According to B3LYP, NaTlZn₂P₂ [P3̄m1, trigonal] has a calculated smallest valence-to-conduction band gap at the same k-point of 2.510 eV.
According to vdW-DF3-opt1, C₂₀H₁₆Br₂ [P1̄, triclinic] has an electron effective mass of 1.72 m_e.